DFT results

formula; symmetry; case; functional; remark; result
amorphous In-Ga-Zn oxide (In:Ga:Zn = 3:2:1); -; "O atom (of a hydroxyl; neighbours Ga at 2.02 Å (which has 5 O), Zn at 2.19 Å (5 O), In at 2.34 Å (4 O); H at 0.973 Å; 0.97 Å from the defect) at interstitial H (charge -1; as a hydroxyl; nearest metals Zn at 2.6 Å, Ga at 2.6 Å, In at 2.8 Å, Ga at 2.9 Å and Zn at 3.3 Å)"; HSE06 ΔSCF on r2SCAN geometries; "a learned potential made the glass; metals trap two of the electrons, and in HSE06 such forms are almost never as stable as charge +1; includes a lasting rearrangement of the glass; without the cell's charged background, about 0.2 eV higher per unit of positive charge"; core-level O 1s binding-energy shift (relative to its element's mean in the defect-free film) 1.00 eV
Li7Ge2; Cmmm; r2SCAN structure, axes c < a < b; PBEsol; -; "product ρλ of resistivity and mean free path (constant mean free path, along a) 60.7 ×10⁻¹⁶ Ω m²; product ρλ of resistivity and mean free path (constant mean free path, along b) 137 ×10⁻¹⁶ Ω m²; product ρλ of resistivity and mean free path (constant mean free path, along c) 25.3 ×10⁻¹⁶ Ω m²; product ρλ of resistivity and mean free path (constant mean free path, from the conductivity's mean over directions) 47.5 ×10⁻¹⁶ Ω m²"
reaction Ni(dmap)2* → Ni(CH3N(CH2)CH2CH(CH3)O)(dmap)* + H* on Ni-terminated δ-Ni2Si(100) (axes b < a < c); -; dmap: 1-dimethylamino-2-propoxide; rev-vdW-DF2; this method missed its lab check; "activation barrier from the adsorbed reactant 1.11 eV; energy of the transition state relative to the gas-phase reactant -1.53 eV"
bare WC(0001), ending in W; -; "reaction Ru(EtCp)2 → C14H17Ru* + H* (by C-H scission; Ru(EtCp)2 = bis(ethylcyclopentadienyl)ruthenium) at a full inhibitor layer of aniline (bound by aniline → C6H6N* + ½ H2; 3.4 per nm²), 0.88 nm² cell"; rev-vdW-DF2//r2SCAN+rVV10; "not checked against measurements; an unconfirmed saddle; crowded by its periodic images; other bonds change too"; activation barrier (from the adsorbed state) 1.67 eV
near-interface Si DB (three Si back bonds) with extra H in HfO2/Si(001); -; 0.6 Å into the Si from interface 1, the upper (001) face of Si against HfO2; HISS; "one site in one model; a nearby site is lower; a lower state of another sort isn't counted; a lower structure may be missing; the same calculation in HSE06 missed its lab check"; binding energy (positive if bound) relative to a free H atom (Fermi level at the VBM of Si) 3.19 eV
bare Rh(111) surface; -; intact adsorbed SiMe3(OMe), coverage 1.01 per nm²; r2SCAN on r2SCAN+rVV10 geometries; -; work function with the adsorbate 3.90 eV
Al(CH3)2Cl(ads) → Al(CH3)2(ads) + Cl(ads) on CoAl(110) with mixed Al/Co termination; -; -; rev-vdW-DF2; "this method missed its lab check; it probably has a faster way to split; no saddle was found on the path"; "energy of the proposed path's top above the adsorbed reactant 0.00 eV; energy of the proposed path's top relative to the gas-phase reactant -1.55 eV"
tetragonal P42/nmc Hf0.5Zr0.5O2 with Ge substituting 6.25% of the cations; -; clamped to the polar phase's (001) plane at -2% biaxial strain, in its own lowest orientation, one quasi-random Hf15Zr15Ge2O64 cell; r2SCAN+rVV10; -; "effective coordination number of O 3.1; mean bond length of O 2.090 Å"
Mg adatom on a free-standing 1T-SnS2 monolayer containing a single top-layer S vacancy; -; where it lands from above; r2SCAN+rVV10; this method missed its lab check; height above the sheet's mid-plane 2.21 Å
ligand exchange reaction [Fe(H2O)6]³⁺ + HS⁻ → [Fe(HS)(H2O)5]²⁺ + H2O in water; -; ligand, in any protonation state: sulfide; r2SCAN-D4/SMD//B3LYP-D4 with 12 explicit outer waters; "the same calculation in ωB97M-V/SMD missed its lab check; the method's mean absolute error on like measurements is 1.9 log units"; log10 of the binding constant at 25 °C 7.2
ZnS; F-43m; ISF lying in the (111) plane, with 2×10²⁰ free holes per cm³; PBEsol on r2SCAN geometries; not checked against measurements; fault energy 13.0 mJ/m²
La_Hf at the head-to-tail 90° (011) DW in o-HfO2 (Pca21); -; a twin that exchanges b and c, by the operation (a,c,b), charge -1, defect at (0.5, 0.5, 0) of the non-polar parent's cell, one defect per 74 Å² of wall; r2SCAN+rVV10; -; "shortest bond of La (at its best place at the wall) 2.27 Å; Bader charge of La (at its best place at the wall) 2.15 e; shortest bond of La (in its preferred domain) 2.22 Å; Bader charge of La (in its preferred domain) 2.14 e"
BPSG (Si28B6P4O75 model, Si:B:P = 14:3:2); -; one H2 molecule, at one cell's bottleneck, in a ring of 5 Si, 3 B, 2 P and 10 O atoms, centred 1.93 Å from the nearest atom of the undisturbed glass, closest contact H to O 2.23 Å; r2SCAN+rVV10; the glass is a bond-switching model; "length of the hop over the barrier 3.2 Å; largest net move of an atom of the glass in the hop over the barrier 0.4 Å; barrier of that single hop from its shallower side (at coarser settings) 0.01 eV; barrier of that single hop from its deeper side (at coarser settings) 0.51 eV"
amorphous MoO3 with 4.1 OH/nm² (model of the native oxide on Mo); -; "reaction Ru(tmm)(CO)3 → Ru(tmm)(CO)2* + CO (Ru(tmm)(CO)3 = tricarbonyl(trimethylenemethane)ruthenium) at a full inhibitor layer of 3-hexyne (bound by hexyne + H* → C6H11*; 2.7 per nm²), 1.46 nm² cell, gas at 10 Pa"; transition-state theory on r2SCAN+rVV10; "not checked against measurements; an unconfirmed saddle; one patch of a glass that a learned potential made; with estimated vibrations"; "Arrhenius activation energy of the reaction from the adsorbed state (250 °C) 1.90 eV; log10 of the prefactor of the reaction from the adsorbed state in s⁻¹ (250 °C) 13.5; log10 of the rate constant of the reaction from the adsorbed state in s⁻¹ (250 °C) -4.8; log10 of the reverse rate constant in s⁻¹ (250 °C) 10.5; log10 of the reaction probability per collision (250 °C) -18.3"
gas-phase reaction YCp3 + NH3 → YCp2(NH2) + CpH; -; -; PBE0-D3(BJ); -; "magnitude of the transition state's imaginary frequency 691 cm-1; N-H distance in the transition state (breaking bond) 1.586 Å; Y-C distance in the transition state (breaking bond) 3.662 Å; C-H distance in the transition state (forming bond) 1.257 Å; Y-N distance in the transition state (forming bond) 2.257 Å"
surface-chlorinated (-111)-oriented monoclinic HfO2 carrying 2.3 terminally bound and 6.9 bridge-bonded Cl per nm²; -; MoCl5 adsorbed, 1.31 nm² cell; HSE06-D3(BJ)//r2SCAN+rVV10; "not checked against measurements; includes the strain of a crowded layer"; molecular adsorption energy (negative if bound) -0.82 eV
Si(100)-(2×1), with one NH2 and one H on each dimer, and every NH2 on the same side of the row; -; band of the antisymmetric C-H stretch of CH3 bonded to Si (6 modes per cell) at the reacting site after the step N-H* + SiMe3(NMe2) → N-SiMe3* + HNMe2, 1.2 nm² cell; r2SCAN+rVV10; the product may have lower forms; "harmonic wavenumber of the band's lowest mode 3076 cm-1; harmonic wavenumber of the band's highest mode 3101 cm-1; harmonic wavenumber (as seen by a field normal to the surface) 3088 cm-1; harmonic wavenumber (as seen by a field parallel to the surface) 3096 cm-1"
Pt2Mo; Immm; -; TASK; "not checked against measurements; the lattice has imaginary phonons at 295 K in one or more functionals"; "product ρλ of resistivity and mean free path (constant mean free path, along a) 5.09 ×10⁻¹⁶ Ω m²; product ρλ of resistivity and mean free path (constant mean free path, along b) 10.5 ×10⁻¹⁶ Ω m²; product ρλ of resistivity and mean free path (constant mean free path, along c) 15.0 ×10⁻¹⁶ Ω m²; product ρλ of resistivity and mean free path (constant mean free path, averaged over directions) 8.37 ×10⁻¹⁶ Ω m²"
bare RuAl(110); -; "Cl atom (in Cl3Ti; bonded to Ti, and to Ru of the surface; one of 3 alike) of reacted TiCl4 (split into Cl3Ti (on Al and Ru) and Cl (on Al and Ru)), coverage 1.00 per nm²"; r2SCAN on r2SCAN+rVV10 geometries; other products may be lower; "Bader charge of Cl (ground state) -0.60 e; Bader charge of Cl (with the core hole, counting its charge) -0.04 e; adsorbate's gain of Bader electrons with the core hole (which overstates the charge transfer) 0.63; range of the initial-state Cl 2p3/2 shifts over the like atoms (highest less lowest) 0.37 eV"
p(2×2) asymmetric-dimer structure of clean Si0.5Ge0.5(100); -; B2H6 adsorbed, 1.22 nm² cell; transition-state theory on r2SCAN+rVV10; "not checked against measurements; one random arrangement of the alloy"; "Arrhenius activation energy of molecular desorption (250 °C) 0.33 eV; log10 of the prefactor of molecular desorption in s⁻¹ (250 °C) 15.4; log10 of the rate constant of molecular desorption in s⁻¹ (150 °C) 11.3; log10 of the rate constant of molecular desorption in s⁻¹ (250 °C) 12.1; log10 of the rate constant of molecular desorption in s⁻¹ (350 °C) 12.6; log10 of the rate constant of molecular desorption in s⁻¹ (450 °C) 13.0"
monoclinic (P21/c) HfO2 with Sr on 3.12% of the cation sites and compensating vacancies on 1.56% of the O sites; -; clamped to the polar phase's (111) plane at -1% biaxial strain, in its own lowest orientation, one quasi-random Hf31SrO63 cell; HSE06 on r2SCAN+rVV10 geometries; "not checked against measurements; the monoclinic phase is strongly distorted"; "highest filled level relative to the polar Pca21 film's (aligned at the anions) 0.00 eV; lowest empty level relative to the polar Pca21 film's (aligned at the anions) 0.18 eV"
w-AlN; -; Fe(Al) defect, charge +1, 4 unpaired electrons, no free-carrier scattering, 1e20 defects/cm³, averaged over directions; HSE06 (partly with r2SCAN force constants) + T-matrix and Boltzmann transport; "the same calculation in r2SCAN missed its lab check on dopants that give free carriers; leaves out scattering by the defect's spin or reorientation"; lattice thermal conductivity at 300 K (with only the defect's mass change) 227 W/(m K)
the reactant complex of the gas-phase reaction Ru(EtCp)(dmpd) + Si(OH)4 → Ru(OSi(OH)3)(dmpd) + EtCpH; -; "singlet; second reactant: a molecular model of a silanol, in a model with no Si-H; surface modeled: silica; EtCpH: 1-ethylcyclopentadiene, dmpd: 2,4-dimethylpentadienyl"; ωB97M-V//ωB97X-D3(BJ); not checked against measurements; enthalpy at 298 K relative to the separated reactants -39.3 kJ/mol
iodine–osmium neutral-atom pair in isolation; -; lowest electronic state found, spin-unrestricted; scalar-relativistic LDA; unlike r2SCAN's; net number of unpaired spins (1.6 Å apart) 1
beryllium–osmium neutral-atom pair in isolation; -; lowest electronic state found, relative to the separate atoms; scalar-relativistic Hartree-Fock; "not checked against measurements; lacks spin-orbit coupling, which matters here"; "interaction energy (0.7 Å apart) 162.1 eV; interaction energy (0.8 Å apart) 97.99 eV; interaction energy (0.9 Å apart) 60.43 eV; interaction energy (1 Å apart) 37.98 eV; interaction energy (1.1 Å apart) 24.30 eV; interaction energy (1.2 Å apart) 15.90 eV"
Cu; Fm-3m; solute element Ru at the (111)-oriented free surface, unreconstructed, with the A step (close-packed, with a square microfacet), on the vicinal (557) surface with terraces 12.4 Å wide, one Ru per 7.6 Å of step, with Ru as an adatom on the terrace, in an hcp hollow; PBEsol; -; "height above the unrelaxed terrace 1.77 Å; shortest Ru-Cu distance 2.38 Å"
GaInZnO4; R3m; P(In) defect, ordered model, charge +2, no free-carrier scattering, averaged over directions; PBEsol (partly with r2SCAN force constants) + T-matrix and Boltzmann transport; "the same calculation in r2SCAN missed its lab check on dopants that give free carriers; the defect's scattering is probably a little low; the real, disordered material conducts heat much less well"; "lattice thermal conductivity at 300 K (1e17 defects/cm³) 23.2 W/(m K); lattice thermal conductivity at 300 K (1e18 defects/cm³) 23.1 W/(m K); lattice thermal conductivity at 300 K (1e19 defects/cm³) 22.5 W/(m K); lattice thermal conductivity at 300 K (1e20 defects/cm³) 18.9 W/(m K); lattice thermal conductivity at 300 K (1e21 defects/cm³) 10.8 W/(m K)"
wurtzite-type Al0.67Sc0.33N substituted with zinc on 12.5% of the cation sites and compensating nitrogen vacancies on 4.17% of the nitrogen sites; -; stress-free, one quasi-random Al26Sc16Zn6N46 cell; r2SCAN+rVV10; -; "mean Bader charge of Al 2.49 e; mean Bader charge of Sc 1.88 e; mean Bader charge of Zn 1.00 e; mean Bader charge of N -2.19 e"
elementary step SiCl3I* + * → SiCl2I* + Cl* on NiSi2(111) with Si termination; -; -; RPBE//rev-vdW-DF2; not checked against measurements; reaction energy (each species adsorbed separately) -0.89 eV
α-cristobalite SiO2(101) at a surface fluorine density of 4.9 nm⁻²; -; ligand transfer F* + AlCl(CH3)2 → Cl* + AlF(CH3)2, which hands Cl to a top Si atom (originally bonded to 3 O and 1 F), 1.63 nm² cell; RPBE//r2SCAN+rVV10; "r2SCAN+rVV10 missed its lab check on barriers; a higher saddle may lie on the way; the saddle covers only part of the step"; "activation barrier (from the adsorbed state) 0.90 eV; transition-state energy (relative to the separated reactants) 1.03 eV; overall barrier (largest rise from any state to a later one, desorption included) 1.04 eV"
an interstitial O2 molecule in amorphous In-Ga-Zn oxide (In:Ga:Zn = 2:1:1); -; -; r²SCAN; "a learned potential made the glass; not checked against measurements, and a related check on crystals missed"; standard deviation over sites beside voids of the effective correlation energy U 0.48 eV
TiSi; Pnma; H(i) defect; RPBE + defect scattering theory; "not checked against measurements; only the initial slope, as a whole at.% may add far less; may not be converged with the cell's size"; residual resistivity in the dilute limit (averaged over directions) 5.01 μΩ cm per at.%